Simulation summary

Formula	Space group	Case	Functional	Remark	Result
YPtAl	Pnma	r2SCAN structure, axes b < a < c	PBEsol + Boltzmann transport with a constant mean free path	not checked against measurements	transverse orbital magnetoresistance Δρ/ρ (averaged over three axes, with field times mean free path at 100 T nm) 2.2 %; transverse orbital magnetoresistance Δρ/ρ (averaged over three axes, with field times mean free path at 1000 T nm) 47 %; longitudinal orbital magnetoresistance Δρ/ρ (averaged over three axes, with field times mean free path at 100 T nm) 0.91 %; longitudinal orbital magnetoresistance Δρ/ρ (averaged over three axes, with field times mean free path at 1000 T nm) 15 %
substitutional Zn on the Ga site in freestanding GaS monolayer	-	-	rev-vdW-DF2	a lower bound, as the guest's own compounds aren't counted; not checked against measurements	formation energy when neutral (Ga-rich, with Zn from hcp Zn) 0.93 eV; formation energy when neutral (S-rich, with Zn from hcp Zn) -0.35 eV
CH3C(C)CH(ads) → CH3CC(ads) + CH(ads) on Mo(110)	-	-	harmonic transition-state theory on rev-vdW-DF2	this method missed its lab check on barriers	log10 of the forward rate constant in s⁻¹ (200 °C) 7.7; log10 of the forward rate constant in s⁻¹ (300 °C) 8.6; log10 of the forward rate constant in s⁻¹ (400 °C) 9.2; log10 of the backward rate constant in s⁻¹ (300 °C, per site at unit coverages) 0.9
clean platinum (111) surface	-	reaction Mo(PhEt)2 → Mo(PhEt)* + PhEt* (Mo(PhEt)2 = bis(ethylbenzene)molybdenum), in-plane cell area 1.07 nm²	RPBE//r2SCAN+rVV10	not checked against measurements; a structure isn't fully relaxed; its electronic state is in doubt	reaction energy (from the separated reactants to the adsorbed products) -0.87 eV
indium zinc oxide (amorphous, 1 In per 5 Zn)	-	Zn atom (bonded to 3 O; to 4 O without the defect; 2.76 Å from the defect) at an O vacancy holding one H (charge +1; as H on metal; the missing O was bonded to 1 In and 3 Zn; nearest metals Zn at 1.9 Å, Zn at 2.0 Å, In at 2.4 Å, Zn at 2.8 Å and Zn at 3.1 Å)	r2SCAN	not checked against measurements; a learned potential made the glass; without the cell's charged background, about 0.2 eV higher per unit of positive charge; with the core hole its sign may differ	initial-state Zn 1s binding-energy shift (relative to its element's mean in the defect-free film) 1.28 eV; initial-state Zn 1s binding-energy shift (relative to the same atom without the defect) 0.73 eV
the reaction CH3C(CH2)OH* + O* → CH3C(CH)OH* + OH* on Ru(0001)	-	-	harmonic transition-state theory on RPBE//rev-vdW-DF2	-	log10 of the forward rate constant in s⁻¹ (200 °C, per site at unit coverages) -0.1; log10 of the forward rate constant in s⁻¹ (300 °C, per site at unit coverages) 2.2; log10 of the forward rate constant in s⁻¹ (400 °C, per site at unit coverages) 3.9; log10 of the backward rate constant in s⁻¹ (300 °C, per site at unit coverages) 4.3
alpha-GeTe	#160	Ru_Ge	r2SCAN+rVV10 with HSE06 band edges	spin-orbit coupling matters here, and is left out; less sure for a partly filled d or f shell; this method missed its lab check	transition level above valence band (0/-3) 0.38 eV; transition level below conduction band (0/-3) 0.34 eV
gas-phase reaction SeOCl⁻ → SeO⁻ + Cl	-	-	ωB97M-V//ωB97X-D3(BJ)	not checked against measurements; a ground state's spin is unsure	dissociation energy at 0 K 2.97 eV
Pb + F dissociation channel of the isolated PbF molecule	-	-	B2GP-PLYP-D3(BJ)//ωB97X-D3(BJ)	not checked against measurements; an atom's spin-orbit lowering may be too small	bond dissociation energy at 0 K 4.11 eV
amorphous InGaZnO4 generated with a cooling rate of 3 K/ps	-	O atom (bonded to 2 In and 1 Ga; 3.39 Å from the defect) at interstitial H (charge -1; as H on metal; nearest metals Zn at 1.7 Å, Ga at 1.8 Å, Ga at 3.0 Å, Zn at 3.3 Å and Ga at 3.3 Å)	r2SCAN	not checked against measurements; a learned potential made the glass; usually not the lowest form at this charge; includes a lasting rearrangement of the glass; without the cell's charged background, about 0.2 eV higher per unit of positive charge; with the core hole its sign may differ	initial-state O 1s binding-energy shift (relative to its element's mean in the defect-free film) -1.05 eV; initial-state O 1s binding-energy shift (relative to the same atom without the defect) -0.41 eV
amorphous InGaZnO_x (In/Ga/Zn molar ratio 4/2/3)	-	O atom (bonded to 1 In, 1 Ga and 1 Zn; 3.58 Å from the defect) at an O vacancy (charge 0; the missing O was bonded to 2 In and 2 Zn; nearest metals In at 1.7 Å, In at 2.2 Å, Zn at 2.2 Å, Zn at 2.6 Å and In at 3.4 Å)	r2SCAN	such values missed their lab check; a learned potential made the glass	quadrupole coupling C_Q of ¹⁷O 5.01 MHz; field-gradient asymmetry η 0.28
B1 TiC	-	Cu_Ti	PBEsol	not checked against measurements	relaxation volume -0.9 Å³; slope of the formation energy with tensile biaxial strain in the (001) plane 22 meV/%; slope of the formation energy with tensile strain under uniaxial stress along [100] 9 meV/%
intermediate state in Si-N bond cleavage by H3PO4(aq) in SiCN modeled as the cluster Si(OH)3-NHCH3	-	3 further explicit waters, etchant at 1 mol/L, associative path; at this point: adduct	B3LYP-D4/C-PCM	-	Si-N distance (bond to the leaving group) 1.958 Å
gaseous WO2S⁺	-	doublet, cation of: dioxosulfidotungsten	ωB97X-D3(BJ)	-	Hirshfeld charge on the W atom 1.15 e; Hirshfeld charge on each O atom -0.19 e; Hirshfeld charge on the S atom 0.23 e; Hirshfeld spin population on the W atom -0.03; Hirshfeld spin population on each O atom 0.06; Hirshfeld spin population on the S atom 0.90
wurtzite BeO	#186	Li_i, direction-averaged, defect charge +1, carrier-phonon scattering not included	PBEsol (partly with r2SCAN force constants) + T-matrix and Boltzmann transport	the same calculation in r2SCAN missed its lab check on dopants that give free carriers; the defect's scattering is probably a little low	threshold defect concentration (lowering the lattice thermal conductivity at 300 K by 10%) 1.7e+19 cm⁻³; threshold defect concentration (lowering the lattice thermal conductivity at 300 K by 50%) 3.2e+20 cm⁻³
amorphous InGaZnO_x (In/Ga/Zn molar ratio 2/2/1)	-	Ga atom (bonded to 4 O at 1.82 to 1.92 Å), melt-quench model no. 5, without defects	LAK on r2SCAN geometries	such values missed their lab check; a learned potential made the glass	quadrupole coupling C_Q of ⁷¹Ga -19.4 MHz